First-principles data

When GeAs₂Te₄ [R3̄m, No. 166] is calculated with HSE06 hybrid DFT, the calculated largest eigenvalue gap in the neighborhood of the Fermi level is 0.473 eV and the calculated highest occupied to lowest unoccupied eigenvalue gap is 0.473 eV.

When the (100) surface of Ag5Cu3 [I4mm] (7.9 Å film) is calculated with WC, the calculated band gap Eg is 0.00 eV.

When the (110) surface of gadolinium niobate (GdNbO₄) [C2/c, No. 15] (14.4 Å thick) is calculated with HSE06 hybrid DFT, the magnetic moment per atom is 1.17 Bohr magnetons per atom.

When a neutral Ge-on-Ni antisite (12-fold site) in BaNi3Ge2 [P63/mmc] (36-atom cell, from the pure elements) is calculated with DFT (PBEsol), the ΔEf is 0.12 eV.

We ran r2SCAN+D3(BJ)+SOC on an In-on-Bi substitution in Pt₂BiTe₃ [P3̄m1, No. 164] (1 out of 6) and found that its DOS within ~0.4 eV of EF is 0.341 states/eV per atom.

We ran HSE06 hybrid DFT on a neutral O-site vacancy (next to 1 Al and 1 V) in aluminum vanadate (AlVO₄) [Pnc2, No. 30] (supercell size: 24 atoms) and found that its calculated largest eigenvalue gap in the neighborhood of the Fermi level is 2.246 eV, its calculated highest occupied to lowest unoccupied eigenvalue gap is 2.246 eV, its net μ_spin per cell is 2 Bohr magnetons and its highest spin magnetic moment among all atomic sites is 0.808 Bohr magnetons.

When the (110) surface of NbIr₈ [I4/mmm, No. 139] (11.6 Å thick) is calculated with DFT-LDA, the DOS within ~0.2 eV of EF is 1.140 states/eV per atom.

When Ti2Ag [P2/m] is calculated with DFT (PBEsol), the calculated band gap Eg is 0.00 eV.

We ran DFT (PBEsol) on Y₃PS₂ [P3̄m1, No. 164] and found that its formation energy per atom is -2.05 eV/atom.

When a neutral O interstitial in LaTaN₂O [Pmc2₁, No. 26] (40-site supercell, all Δμ = 0 relative to the elemental phases) is calculated with HSE06 hybrid DFT (remark: doubtful: it includes the strain energy of another functional's geometry), the ΔEf is -0.21 eV.

When kotulskite (palladium monotelluride) [P6₃/mmc, No. 194] is calculated with TM (remark: doubtful: it includes the strain energy of another functional's geometry), the formation energy per atom is -0.35 eV/atom. When it is measured, the formation enthalpy is -39 kJ/mol (298 K).

When a neutral Y-site vacancy (next to 2 Al and 4 S) in Y₄AlS₃ [Cmmm, No. 65] (32-site supercell, all Δμ = 0 relative to the elemental phases) is calculated with r2SCAN+SOC (remark: doubtful: it includes the strain energy of another functional's geometry), the ΔEf is 2.35 eV.